DFT results

Formula & Symmetry & Case & Theory & Result \\
\hline
MnCoSi2 & P4/mmm & neutral Co-on-Si antisite, 32-atom cell & SOGGA & DOS near E$_F$ (about ±0.4 eV) 0.583 states/eV per atom; electron spin polarization in an energy window around E$_F$ -10.54 %; net μ$_{spin}$ per cell 1.426 μB; maximum local spin moment 0.761 μB \\
rhombohedral Hf$_5$N$_4$ & R$\bar{3}$m & O$_{\mathrm{N}}$ (site 2 of 2), substitution level 1/16 & vdW-DF-cx & DOS near E$_F$ (about ±0.4 eV) 0.417 states/eV per atom \\
orthorhombic Pd$_2$Ge$_3$ & Pnma & - & optPBE-vdW & DOS near E$_F$ (about ±0.4 eV) 0.262 states/eV per atom \\
orthorhombic Y$_3$C & Immm & Ca$_{\mathrm{Y}}$ (site 1 of 2), substitution level 1/27 & HSE & DOS near E$_F$ (about ±0.4 eV) 0.773 states/eV per atom \\
hexagonal Pd$_2$Ge & P$\bar{6}$2m & Ag$_{\mathrm{Pd}}$ (11-fold site), dopant: Ag, 16.7% & optB88-vdW & DOS near E$_F$ (about ±0.4 eV) 0.209 states/eV per atom \\
TaMn4Al3 & P4/mmm & - & r²SCAN & DOS near E$_F$ (about ±0.4 eV) 0.599 states/eV per atom; electron spin polarization in an energy window around E$_F$ -47.02 %; maximum local spin moment 3.183 μB \\
Ga2B3N3As2 & Cm & - & WC & DOS near E$_F$ (about ±0.4 eV) 0.154 states/eV per atom \\
orthorhombic CuMgPI & Pmm2 & Te$_{\mathrm{P}}$, dopant: Te, 12.5% & r²SCAN & DOS near E$_F$ (about ±0.4 eV) 0.421 states/eV per atom \\
orthorhombic OsPuB$_2$ & Pnma & - & rVV10 & DOS near E$_F$ (about ±0.4 eV) 1.267 states/eV per atom; electron spin polarization in an energy window around E$_F$ 77.66 %; maximum local spin moment 4.037 μB \\
hexagonal Sn$_2$CoZr$_6$ & P$\bar{6}$2m & V$_{\mathrm{Zr}}$[0] (13-fold site), simulation box of 27 atoms & r²SCAN & DOS near E$_F$ (about ±0.4 eV) 0.928 states/eV per atom \\
Ca6Mg2O & Fm-3m & P substituting for O, 1 in 4 & HSE & DOS near E$_F$ (about ±0.4 eV) 0.602 states/eV per atom \\
monoclinic ZrTe$_3$ & P2$_1$/m & - & r²SCAN & DOS near E$_F$ (about ±0.4 eV) 0.278 states/eV per atom \\
tetragonal AlNi & I4$_1$/amd & Ga$_{\mathrm{Al}}$, substitution level 1/18 & MS-B86bl & DOS near E$_F$ (about ±0.4 eV) 0.268 states/eV per atom \\
orthorhombic SnAg$_5$Sc$_6$ & Immm & - & vdW-DF2 & DOS near E$_F$ (about ±0.4 eV) 1.123 states/eV per atom \\
tetragonal CuLa$_3$N$_3$ & P4/mmm & - & GGA-PBEsol & DOS near E$_F$ (about ±0.4 eV) 0.225 states/eV per atom \\
trigonal Pt$_2$Si & P31m & - & HSE12s & DOS near E$_F$ (about ±0.4 eV) 0.139 states/eV per atom \\
trigonal Bi$_2$TiHf$_3$P$_2$ & P3m1 & - & MGGAC & DOS near E$_F$ (about ±0.4 eV) 0.324 states/eV per atom \\
Pt2Zn3Sn2 & P63/mmc & neutral Pt-on-Zn antisite (9-fold site), 42-atom cell & WC & DOS near E$_F$ (about ±0.4 eV) 0.283 states/eV per atom \\
tetragonal AlCuRh$_2$ & P4/mmm & Hg$_{\mathrm{Al}}$, substitution level 1/8 & AM05 & DOS near E$_F$ (about ±0.4 eV) 0.882 states/eV per atom \\
monoclinic InCu$_4$ & C2/c & - & r²SCAN & DOS near E$_F$ (about ±0.4 eV) 0.284 states/eV per atom \\
PdAu12Ag3 & P4/mmm & neutral Au-on-Ag antisite (site 2 of 2), 32-atom cell & GGA-PBEsol & DOS near E$_F$ (about ±0.4 eV) 0.315 states/eV per atom \\
monoclinic Ir$_2$Ca$_3$Si$_4$ & C2/m & - & AM05 & DOS near E$_F$ (about ±0.4 eV) 0.418 states/eV per atom \\
hexagonal AlCuZr (11$\bar{2}$0) surface & P$\bar{6}$m2 & film thickness 8.4 Å & r²SCAN & DOS near E$_F$ (about ±0.4 eV) 0.803 states/eV per atom \\
orthorhombic Co$_8$NbTa$_2$Ti & Pmm2 & - & r²SCAN+rVV10 & DOS near E$_F$ (about ±0.4 eV) 1.073 states/eV per atom; electron spin polarization in an energy window around E$_F$ 1.13 %; maximum local spin moment 1.561 μB \\